DFT results

MgYPdRh (space group F-43m) by GGA-PBEsol (remark: without LO-TO splitting) => top zone-centre optical mode 254 cm^-1
SnSi3 (space group Imm2), -0.8% uniaxial strain along [001] by HSE => maximum first-shell bond length around silicon 2.551 angstrom, mean lateral strain ε_lat 0.161 %
Ni2FeTe4 (space group C2/m, monoclinic), +3% (001) biaxial strain by HSE => volume per atom 20.5 A^3/atom
Sn3Ge8Pb (space group P3m1, trigonal) by r²SCAN (remark: without LO-TO splitting) => top zone-centre optical mode 262 cm^-1
MoNiCu (space group P-6m2) by HSE (remark: without LO-TO splitting) => top zone-centre optical mode 289 cm^-1
Ga4BAs5 (space group R3m), +1% uniaxial strain along [11-20], other dimensions held by GFN1-xTB (tight binding) => elastic strain energy 0.724 meV atom⁻¹, uniaxial stress σ (positive in tension) 1.058 GPa
YSc2InN4 (space group Cmmm), -0.5% biaxial strain in the (001) plane by GGA-PBEsol (remark: without LO-TO splitting) => top zone-centre optical mode 628 cm^-1
YCa2S3 (space group P-3m1, trigonal), uniaxial [0001] strain of -3% by HSE => electronic DOS in a window of about ±0.2 eV centered on the Fermi energy 0.210 states/eV per atom, elastic strain energy 6.197 meV atom⁻¹, uniaxial stress σ (positive in tension) -2.952 GPa
Ni2LaB2 (space group C2/c, monoclinic) by MACE-MPA-0 (machine-learned potential) => K0 116 GPa
Tl2PdF6 (space group Fm-3m, cubic) by r²SCAN => volume per atom 17.3 A^3/atom
GaHg2AgTe4 (space group I-42m, tetragonal), lattice parameters set to AgCd2GaTe4 values by HSE => calculated band-gap energy 0.56 eV
ordered Mg0.25Cd0.75Te0.5S0.5 (space group Fmm2, orthorhombic) by GGA-PBEsol => K0 48 GPa